Rb2PdBr3F in Amm2 | r²SCAN+SOC | valence spin splitting 12 meV | valence spin splitting coefficient α 0.11 eV Å | conduction spin splitting 0.00 meV
NaZrVO₅ in C2/c | r²SCAN shifted to the HSE06 gap | onset of direct absorption at 1 per μm 4.32 eV | calculated onset above band gap 0.24 eV | onset of direct absorption at 10 per μm 4.75 eV | direct absorption at 589 nm 0.00 per μm | efficiency of an ideal solar cell 0.5 μm thick by direct absorption 0.0 %
GdNi2Ir3 in P6/mmm | r²SCAN | volume 15.7 Å³/atom
Ba₂YAuO₆ in Fm3̄m | r²SCAN+SOC | valence spin splitting 0.00 meV | valence spin splitting coefficient α 0.00 eV Å | conduction spin splitting 0.00 meV | conduction spin splitting coefficient α 0.00 eV Å
YPd₆P₄ in P6̄m2 | r²SCAN | resistivity times mean free path along worst axis 32.7 ×10⁻¹⁶ Ω m²
Sc₄Sb₂AsSe in P2/m | r²SCAN | interband ε2 (0.5 eV) 4.2 | interband ε2 (0.75 eV) 6.6 | interband ε2 (1 eV) 9.0 | interband ε2 (1.25 eV) 10 | interband ε2 (1.5 eV) 11 | interband ε2 (2 eV) 10
Pb2CrO4(TeO3) in P21/c | r²SCAN | electron mass (at 3° from [101]) 16 m_e | electron mass (at 11° from [10−1]) 20 m_e | electron mass (along b) 25 m_e
Mg8Pt in I4/mmm | r²SCAN | elastic constant (C11) 68.1 GPa | elastic constant (C12) 31.1 GPa | elastic constant (C13) 50.2 GPa | elastic constant (C33) 59.0 GPa | elastic constant (C44) 54.4 GPa | elastic constant (C66) 39.8 GPa